| compound | symmetry | case | theory | remark | result |
|---|---|---|---|---|---|
| CaMg4Ag2 | P42/mnm | neutral N interstitial, 28-atom cell, from the pure elements | r²SCAN | - | formation energy E_f -0.5 eV |
| MoO2Cl2 | Cc | - | LDA | doubtful | CBM effective mass 1.36 m_0 |
| MgV4AlC2 | P-6m2 | - | r2SCAN+D3(BJ) | - | mean atomic volume 12 Å³ per atom |
| W3MoRu12 | Pmm2 | neutral B interstitial, 32-atom cell, from the pure elements | r2SCAN+SOC | doubtful: it includes the strain energy of another functional's geometry | formation energy E_f -0.1 eV |
| tetragonal CsRbOsO4 (100) | I-4 | thickness t = 6.6 Å | HSEsol+SOC | doubtful: it includes the strain energy of another functional's geometry | surface energy σ 0.1 J/m2 |
| monoclinic ordered In0.625Ga0.375Se | Pm | sulfur atom occupying a selenium lattice site (site 8 of 8), 12.5% S-doped | LDA | - | calculated widest band gap in the vicinity of the Fermi level 0.307 eV; calculated energy gap between occupied and unoccupied states 0.307 eV |
| Fe2Ni | Cmcm | (001) surface, 5.1 Å film | GGA-PBEsol | - | net magnetic moment μ 2.1 Bohr magnetons per atom |
| tetragonal ordered In0.125Ga0.5Al0.375P | P-4m2 | - | GGA-PBEsol | - | calculated widest band gap in the vicinity of the Fermi level 1.290 eV; calculated energy gap between occupied and unoccupied states 1.290 eV |
| monoclinic Pd2NiTe4 | C2/m | - | BLYP | doubtful: it includes the strain energy of another functional's geometry | E_f -0.1 eV atom⁻¹ |
| orthorhombic Mg4La2PdPt | Amm2 | - | r²SCAN | - | mean nearest-neighbour (NN) distance of platinum for a coordination number of 9 2.895 Å |
| monoclinic PdGeBi (100) | C2/m | thickness t = 17.5 Å | HSE | doubtful: it includes the strain energy of another functional's geometry | surface energy σ 0.5 J/m2 |
| tetragonal ordered Hf1.5Zr0.5Rh | P4/mmm | neutral hafnium vacancy (13-fold site), 24-atom cell, μ_i = μ_i(pure element) | r²SCAN | - | formation energy E_f 2.5 eV |
| triclinic WSTe | P1 | antimony atom occupying a tellurium lattice site (site 1 of 4), 1 out of 8 | r2SCAN+rVV10 | - | substitution energy E_sub 1.1 eV |
| rhombohedral ordered In0.8Ga0.2Te0.6Se0.4 | R-3m | - | WC | doubtful: it includes the strain energy of another functional's geometry | E_f -0.4 eV atom⁻¹ |
| Lu2ZnO4 | C2/m | neutral O vacancy (site 2 of 4), 28-atom cell, from the pure elements | HSE | - | formation energy E_f 5.1 eV |
| trigonal ordered In0.25Al0.75P0.5Sb0.5 | P3m1 | - | HSE | - | calculated direct band gap 0.991 eV; hole effective mass m_h* harmonically averaged over directions 0.266 m_0 |
| rhombohedral ZrCo3B2 | R-3m | - | r²SCAN | - | density of states N(E) averaged over approximately E_F ± 0.4 eV 0.498 states/eV per atom |
| Ba2IrO6 | P63mc | neutral Ba vacancy (site 1 of 2), 54-atom cell, from the pure elements | r2SCAN+SOC | doubtful: it includes the strain energy of another functional's geometry | formation energy E_f 9.2 eV |
| tetragonal ordered Mg0.4Zn0.6Te | I-4m2 | - | r²SCAN | - | unit-cell parameter a 4.409 Å; cell parameter along the c axis 31.50 Å |
| monoclinic Si5C | P2/m | - | GFN1-xTB (tight binding) | - | density of states N(E) averaged over approximately E_F ± 0.4 eV 0.182 states/eV per atom |
| Rb2CdNiF6 | Fm-3m | neutral Rb vacancy, 30-atom cell | r²SCAN | not the ground state; doubtful: the run may have ended in a false, metastable or unconverged electronic or spin state | calculated widest band gap in the vicinity of the Fermi level 2.344 eV; calculated energy gap between occupied and unoccupied states 0.000 eV |
| As2S2Se | - | 2D form | GGA-PBEsol | - | EA 3.7 eV |
| cubic SrIn5 | F-43m | neutral indium self-interstitial, in the indium-rich limit, using a cell of 24 atoms | r2SCAN+rVV10 | doubtful | formation energy E_f 0.0 eV |
| ScI3 (scandium iodide) | - | titanium atom occupying a scandium lattice site in a sheet, 1 out of 8 | AM05 | - | total spin magnetic moment of the cell 1 μ_B; maximum site-projected spin moment 1.018 μ_B |